Simulation summary

Task: estimate the optB86b-vdW on r²SCAN geometries result for solute La atoms in zirconium [P63/mmc] (remark: the same calculation in r2SCAN missed its lab check on differences between solutes).
Answer: equilibrium activation energy of diffusion by vacancies, from its most stable site 2.51 eV

Task: estimate the DFT (r2SCAN) result for solute Hf atoms in tantalum [Im-3m] (remark: this method missed its lab check on differences between solutes).
Answer: equilibrium activation energy of diffusion by vacancies, from its most stable site 3.53 eV

Task: estimate the optB86b-vdW on r²SCAN geometries result for solute Mo atoms in gold [Fm-3m] (remark: the same calculation in r2SCAN missed its lab check on differences between solutes).
Answer: equilibrium activation energy of diffusion by vacancies, from its most stable site 2.02 eV

Task: estimate the PBEsol on r²SCAN geometries result for solute Be atoms in iridium [Fm-3m] (remark: the same calculation in r2SCAN missed its lab check on differences between solutes).
Answer: equilibrium activation energy of diffusion by vacancies, from its most stable site 3.86 eV

Q: What does RPBE on r²SCAN geometries give for dissolved Sn in Os [P63/mmc] (remark: the same calculation in r2SCAN missed its lab check on differences between solutes)?
A: The equilibrium activation energy of diffusion by vacancies, from its most stable site is 5.42 eV.

Q: What does RPBE on r²SCAN geometries give for solute Sb atoms in titanium [P63/mmc] (remark: the same calculation in r2SCAN missed its lab check on differences between solutes)?
A: The equilibrium activation energy of diffusion by vacancies, from its most stable site is 2.49 eV.

Task: estimate the RPBE on r²SCAN geometries result for solute Ni atoms in aluminum [Fm-3m] (remark: the same calculation in r2SCAN missed its lab check on differences between solutes).
Answer: equilibrium activation energy of diffusion by vacancies, from its most stable site 1.41 eV

Q: What does RPBE on r²SCAN geometries give for solute Na atoms in hafnium [P63/mmc] (remark: the same calculation in r2SCAN missed its lab check on differences between solutes)?
A: The equilibrium activation energy of diffusion by vacancies, from its most stable site is 3.08 eV.

Task: estimate the optB86b-vdW on r²SCAN geometries result for solute Rh atoms in copper [Fm-3m] (remark: the same calculation in r2SCAN missed its lab check on differences between solutes).
Answer: equilibrium activation energy of diffusion by vacancies, from its most stable site 2.32 eV